gaseous BCl2(AsH3), name: (arsine)dichloroboron by binary-encounter-Bethe (BEB) theory on G0W0 levels//ωB97X-D3(BJ) (remark: not checked against measurements) => electron energy at the peak of the ionisation cross section 62 eV
ordered Ga₀.₈₇₅Al₀.₁₂₅As [#216], Ba-for-Al substitution, ordered alloy by HSE06 (remark: not checked against measurements) => zero-phonon line for electron capture in charge state 0 0.76 eV, Franck–Condon relaxation energy on electron trapping by the 0 charge state 0.38 eV, average phonon energy for electron capture in charge state 0 14 meV, lower bound on the HR factor for electron capture at charge 0 26.9, configuration-coordinate crossing-point barrier for electron capture by the 0 charge state 0.09 eV, PL peak position for radiative electron capture by the 0 charge state 0.38 eV
Ir at the Mo(001)/TiN(001) coincidence interface, 1 solute per 0.79 nm², 8:9 surface unit cell match, twist angle 45°, TiN strain -0.7% and -0.7% by PBEsol (remark: the same calculation in r2SCAN missed its lab check; an idealized interface, with no sites tried inside the TiN) => Rice-Wang ΔW_sep per solute, solute retained on the cleaved TiN surface (< 0 embrittling) 5.20 eV
TiSi₂ [#70], vacancy-mediated Ir diffusion, on the Ti sublattice, in a pair with one Ti vacancy, cell setting with a < b < c by optB86b-vdW on r²SCAN geometries (remark: not checked against measurements; an upper bound; activation energies built on it missed their lab check) => migration barrier E_m (∥ [11̄0]) 3.93 eV, upper-bound activation energy for migration in three dimensions 4.21 eV, E_saddle,max (solute hops) − E_min (solute–vacancy pair) 3.89 eV